{"compound": "CsLi2P", "space_group": "Pmmn", "method": "PBEsol", "computed electronic band gap [eV]": 0.97}
{"compound": "Ca4 S6 Sc1 Y1", "space_group": "No. 12", "system": "on the lattice of Ca4YScSe6", "method": "LDA", "density of states N(E) averaged over approximately EF ± 0.4 eV [states/eV per atom]": 0.432}